First-principles data

compound	space group	system	theory	remark	lowest optical-branch frequency at the BZ center (negative for an imaginary mode) [cm-1]
CdGaAlSeS2Te	P1, no. 1	-	PET-OMat-S+D3(BJ) (machine-learned potential)	-	61.05
Nb2Ni3RhAl6	I4mm	at 20 GPa	r2SCAN meta-GGA	-	148.5
Th3Se3H3IBr2	Cm, no. 8	-	rVV10	-	56.44
SrCa3Zn2	P4mm	-	PET-OMat-S (machine-learned potential)	-	47.01
Pb5Au2O8	I4/mmm, no. 139	-	MACE-MPA-0 (machine-learned potential)	-	-28.98
MoPt	P4/mmm, no. 123	-	HSE06 hybrid DFT	-	132.4
Cu2ZnSnS4	I-4	+2% uniaxial strain along [001]	HSE06 hybrid DFT	-	75.91
SiSSe	Ima2	+1% biaxial strain in the (010) plane	rVV10	doubtful: it relaxed to a cell whose proportions differ from the given one's by over 8%	64.60